crystal & symmetry & case & theory & remark & result \\
\hline
gallium zinc oxide (amorphous, 5 Ga per 1 Zn) & - & O atom (neighbours Ga at 1.83 Å (which has 4 O), Ga at 1.87 Å (4 O), Ga at 1.89 Å (5 O)), defect-free, quenched sample 8, 1 eV broadening, energy scale calibrated to ZnO's measured peak & r2SCAN with half a core hole & such values missed their lab check; a learned potential made the glass & oxygen K-edge photoabsorption onset (defined by σ reaching 0.25 Mb) 533.76 eV; E_centroid (O K-edge XAS, 528–548 eV) 539.42 eV; O K-edge NEXAFS peak position (1st of 2) 537.6 eV; O K-edge NEXAFS peak energy (2nd peak out of 2) 545.5 eV \\
clean α-Al₂O₃(0001) surface & - & Si atom (bonded to 2 F, and to O of the surface) of intact adsorbed SiF2, coverage 0.73 per nm² & r2SCAN ΔSCF on r2SCAN+rVV10 geometries & its lab check passed, but had no case like this; partly dissociated, with a bond stretched by over 18%; at best metastable, as a reacted form is lower & Si 2p3/2 core ionization energy (relative to the vacuum level of the surface with no adsorbate, calibrated using one experimental peak) 107.44 eV \\
niobium(IV) carbide & Fm3̄m & interstitial Li (Liᵢ) diffusion & DFT-r2SCAN & - & Q_Bader(Li), lowest-energy state 0.76 e; local magnetic moment on Li in the most stable configuration 0 μ_B; defect relaxation volume in the ground state 8.2 Å3; shortest Li–C interatomic distance in the most stable configuration 1.92 Å; shortest Li–Nb interatomic distance in the most stable configuration 2.19 Å \\
clean Cu(111) surface & - & N atom (in C6H18N3Sn; bonded to 2 C and Sn; one of 2 alike) of reacted Sn(NMe2)4 (split into C6H18N3Sn (on Cu) and C2H6N (on Cu)), coverage 0.67 per nm² & RPBE ΔSCF on r2SCAN+rVV10 geometries & its lab check passed, but had no case like this; other products may be lower & N 1s BE (vs. EF, one-point calibration to experiment) 397.52 eV \\
GaF3(01-12) at its fivefold site & - & ligand transfer F* + TiCl4 → Cl* + TiFCl3, which hands Cl to a top Ga atom (originally bonded to 5 F), 2.01 nm² cell & HSE06-D3(BJ)//r2SCAN+rVV10 & not checked against measurements; the ligand ends on another atom & ΔEr from the lowest-energy bound state found to the separated products 1.45 eV \\
luzonite Ga₃AlAs₄ & - & Al-site Au, an ordered alloy & DFT-HSE06 & - & full width at half maximum of the emission band at 300 K for electron capture at charge -1 0.23 eV \\
antiparallel bilayer of GaSe-type InTe sliding from AbbA BaaB to AbbA CbbC stacking & - & sites lettered from the bottom, anions in capitals & rev-vdW-DF2 & not checked against measurements; sensitive to the choice of valence shells & interlayer binding energy (in AbbA CbbC stacking) 15.96 meV/Å²; barrier to interlayer sliding starting from AbbA CbbC stacking 31.63 meV per unit cell; sliding barrier per area (out of AbbA CbbC stacking) 1.954 meV/Å²; ΔEs per unit cell, starting from AbbA BaaB stacking 19.66 meV per unit cell; peak interlayer shear stress (out of AbbA CbbC stacking) 395 MPa \\
aluminum nitride & - & pair made of Al-site Hf and N-site O, charge -1, spin 1/2, about Cs symmetry, nucleus: Al with 4 N at 1.88 to 1.89 Å, 5.32 Å from the atom with the most spin, mean of 2 alike & DFT-HSE06 & - & quadrupole coupling constant CQ(²⁷Al) 1.70 MHz; EFG asymmetry (Vxx − Vyy)/Vzz 0.24; spin density integrated over the atom's Voronoi cell 0.006 electrons; local s-channel spin population (PAW-sphere projection) 0.002 electrons; p-orbital spin population in the atom's PAW sphere 0.003 electrons \\
tetragonal P4mm BaTiO₃ (001) grown on a SrO-terminated SrRuO₃(001) bottom electrode and capped with a Pd(001) top electrode, in short circuit & - & 17 cation planes thick, ending in TiO2, cubic perovskite SrRuO3 and fcc Pd strained to fit the film, abrupt single-domain model, polarized away from the top interface, reached by spontaneous reversal from the opposite polarity, planes counted from the interface that the polarization points away from & r2SCAN+rVV10 & not checked against measurements & average cation charge from Bader analysis in cation layer 7 2.29 e; average cation charge from Bader analysis in cation layer 8 1.56 e; average cation charge from Bader analysis in cation layer 9 2.29 e; average cation charge from Bader analysis in cation layer 10 1.56 e; average cation charge from Bader analysis in cation layer 11 2.29 e; average cation charge from Bader analysis in cation layer 12 1.56 e \\
Si(110) with adsorbed H covering the rest of the surface & - & band of the symmetric Ge-H stretch of GeH3 bonded to Ge (mixed with the symmetric Ge-H stretch of GeH3 bonded to Si; one mode per cell) at the reacting site after the step Ge2H6(g) → GeH3* + GeH3* (at two bonded surface atoms (bare Si and bare Ge)), 1.3 nm² cell & DFT-PBEsol & the product may have lower forms & band position (harmonic approximation) 2052 1/cm \\
parallel-plate capacitor of wurtzite-type Al₀.₆₇Sc₀.₃₃N(0001) with both Mo(110) plates grounded & - & 8 cation planes thick, ordered alloy with zigzag chains of the rarer cation, bcc Mo strained to fit the film, single domain, with Ga in place of all the outermost cations at its top interface, polarized toward the top interface & RPBE on r2SCAN+rVV10 geometries & the same calculation in HSE06 missed its lab check & electron SBH at the interface on the tail side of the polarization vector 0.81 eV; electron injection barrier at the electrode to which the polarization points 1.81 eV; hole barrier Φh at the interface with negative bound polarization charge 2.19 eV; p-type Schottky barrier with polarisation pointing towards the interface 1.18 eV \\
IGZO & P2/m & pair made of In-site Hf and a Ga vacancy defect, with its cations ordered, on the In site with 6 O neighbours at a mean 2.19 Å, net spin 1 μB at charge +1 and 2 μB at charge 0, in a metastable form at charge +1 & DD-r2SCAN & may be a broken-symmetry spin state; one charge is never the lowest (negative U); the carrier's state changes on the way, so the curve is extrapolated; the carrier changes its orbital on the way; such barriers missed their lab check, and real ones can be far lower & Marcus barrier for conduction-band electron capture by the +1 charge state 0.83 eV \\
a-Al₂O₃-coated a-InGaZnO₄ & - & added N atom (bonded to 1 N at 1.35 Å and 2 Al at 1.88 to 2.02 Å; 1.1 Å into the amorphous Al2O3 from the interface) at an O vacancy with 2 N in place of 2 O beside it (charge +3; spin moment 1 μB; 0.5 Å into the amorphous Al2O3 from the interface) in a stack & DFT-HSE06 & one small model of the interface; includes a wider rearrangement of the stack; an unsure alignment; atoms move off their sites & ground-state intrinsic atomic orbital charge q_IAO of N -0.49 e \\
rutile SnO2 & P42/mnm & Al on Sn's site next to Ta on Sn's site, in its lowest form at each charge & DD-r2SCAN & not checked against measurements & lowest principal value of the force dipole tensor at defect charge q = 0 (positive when it dilates the crystal) -18.8 eV; second-largest principal component of the elastic dipole tensor for charge state 0 (positive if the defect expands the lattice) -14.1 eV; largest eigenvalue of the defect force-dipole tensor at charge 0 (positive when the defect expands the lattice) -9.9 eV \\
gas-phase ligand-exchange reaction Sc(N(CH₃)₂)3 + Si₂H₆ → ScH(N(CH₃)₂)2 + CH₃N(CH₃)SiH₂SiH₃ & - & - & transition-state theory with Eckart tunneling on PW6B95-D3(BJ)//ωB97X-D3(BJ) & not checked against measurements; overstated, as the saddle lies below the reactants & log₁₀ of the rate coefficient in cm³ molecule⁻¹ s⁻¹ at 100 °C in the high-pressure limit -16.6; log₁₀ of the rate coefficient in cm³ molecule⁻¹ s⁻¹ at 200 °C in the high-pressure limit -14.7; log₁₀ of the rate coefficient in cm³ molecule⁻¹ s⁻¹ at 300 °C in the high-pressure limit -13.6; log₁₀ of the rate coefficient in cm³ molecule⁻¹ s⁻¹ at 400 °C in the high-pressure limit -13.1 \\
cubic boron nitride & - & interstitial Mo (Moᵢ) diffusion, path: the lowest for long-range travel, charge +2 & DFT-r2SCAN & a rival form or path lies close; not checked against measurements & lowest principal component of the activation elastic dipole tensor, transition state minus the orientation average of the ground state (positive if the crystal expands) -24.6 eV; intermediate principal component of the activation elastic dipole, saddle point minus orientation-averaged ground state (positive if it expands the crystal) -5.2 eV; largest principal value of the saddle-point elastic dipole tensor relative to the orientationally averaged ground-state dipole tensor (positive for lattice expansion) 4.6 eV \\
ScF₃(100), fivefold site & - & reaction Sc(CH3COO)2* + F* + CH3COOH(g) → Sc(CH3COO)3* + HF(g) at a top Sc atom (originally bonded to 5 F), 1.62 nm² cell & rev-vdW-DF2//r2SCAN+rVV10 & not checked against measurements; a state may be metastable; includes a rearrangement of the surface & reaction energy ΔE for taking up the ligand 0.34 eV \\
amorphous In-Zn oxide (In:Zn = 1:1) & - & O atom (bonded to 3 In and 1 Zn; 2.40 Å from the defect) at interstitial H (charge +1; as a hydroxyl; nearest metals In at 2.6 Å, In at 2.7 Å, In at 2.7 Å, In at 2.8 Å and In at 2.9 Å) & HSE06 on r2SCAN geometries & such values missed their lab check; a learned potential made the glass & ¹⁷O NMR quadrupolar coupling parameter C_Q -2.14 MHz \\
HZO & Pc & pair made of Zr-site La and Hf-site Ta, polar orthorhombic phase, Hf and Zr in alternate (001) planes, charge -1, spin 1/2, about C1 symmetry, nucleus: O with 1 Ta at 2.14 Å, 2 Zr at 2.14 to 2.29 Å and 1 Hf at 2.20 Å, 2.14 Å from the atom with the most spin & DFT-HSE06 & the sign means little, as η is near 1 & nuclear quadrupole coupling constant of ¹⁷O -1.06 MHz; EFG asymmetry (Vxx − Vyy)/Vzz 0.94 \\
gallium(III) nitride & - & N antisite on the Ga site, charge -2, spin 1, about C1 symmetry, nucleus: Ga with 4 N at 1.91 to 1.94 Å, 2.72 Å from the atom with the most spin & DFT-HSE06 & the state is in doubt; the ground state is unsure & nuclear quadrupole coupling constant (NQCC) of gallium-69 22.9 MHz; EFG asymmetry (Vxx − Vyy)/Vzz 0.60; spin density integrated over the atom's Voronoi cell 0.049 electrons; local s-channel spin population (PAW-sphere projection) 0.015 electrons; p-orbital spin population in the atom's PAW sphere 0.031 electrons; d contribution to the site's PAW-sphere spin magnetisation 0.014 electrons \\
α-Ga₂O₃:Mo (R-3c) with Mo_Ga on 3.12% of Ga sites, 1.3×10²¹ cm⁻³ & - & periodic array of neutral dopants, at the undoped r2SCAN lattice, no spin-orbit coupling & HSE06 on r2SCAN geometries & not checked against measurements & computed mean energy of the majority-spin in-gap impurity band above the valence band maximum 2.76 eV; computed lower edge of the spin-up (majority) impurity band in the bandgap relative to EV 2.70 eV; computed upper edge of the majority-spin impurity band in the gap, measured from the valence band maximum 2.85 eV; occupied fraction of the impurity-derived majority-spin gap states 100 %; weight of the majority-spin in-gap impurity states on the Mo site 78 %; fraction of the majority-spin in-gap impurity band localized on the nearest neighbors of Mo 14 % \\
zirconium orthosilicate & I4₁/amd & pair made of Zr-site Y and H at an interstitial site, charge -1, spin 1/2, about C1 symmetry, nucleus: O with 1 H at 0.98 Å, 1 Si at 1.68 Å, 1 Zr at 2.33 Å and 1 Y at 2.50 Å, 2.33 Å from the atom with the most spin & DD-PBE0 on HSE06 geometries & this charge is never the stable one & isotropic ¹⁷O hyperfine constant A_iso 5.68 MHz; axial component of the ¹⁷O hyperfine tensor, (A∥ − A_iso)/2 -0.88 MHz; nuclear quadrupole coupling constant of ¹⁷O -6.29 MHz; spin density integrated over the atom's Voronoi cell 0.026 electrons \\
interstitial Ni in amorphous SnO₂ & - & mean over cells' lowest sites & PBEsol on r2SCAN geometries & not checked against measurements; a learned potential made the glass; charge or spin leaves the guest in some cells; this method may prefer other sites & E(+3/+2) - E_VBM 0.50 eV \\
bare siloxane-reconstructed α-quartz SiO₂(0001) & - & etch step (*O)2SiF2 + HCl(g) → (*O)SiClF2 + *OH (HCl breaking the Si-O back bond; once the site has reacted with 2 HF), 1.44 nm² cell & r2SCAN+rVV10 & - & Si-Cl distance at the transition state (a bond that the reaction forms) 2.43 Å; O-H distance at the transition state (a bond that the reaction forms) 1.19 Å; scissile Cl–H bond length in the transition structure 1.57 Å; scissile Si–O bond length in the transition structure 1.77 Å; lower bound on the magnitude of the TS imaginary frequency 592 1/cm \\